K₂CaNI [P4/mmm, no. 123] by PET-MAD-S 1.6 (machine-learned potential) (remark: without LO-TO splitting) -> highest zone-center phonon frequency 388 cm⁻¹
NaSc₂LiO₄ [C2/m, no. 12] by SevenNet-0 (machine-learned potential) (remark: without LO-TO splitting) -> highest zone-center phonon frequency 535 cm⁻¹
MgCdScGa₃O₈ [R3m, no. 160] by MACE-MPA-0 (machine-learned potential) (remark: without LO-TO splitting) -> highest zone-center phonon frequency 671 cm⁻¹
WS3 [Pm-3m] by r2SCAN (remark: without LO-TO splitting) -> highest zone-center phonon frequency 356 cm⁻¹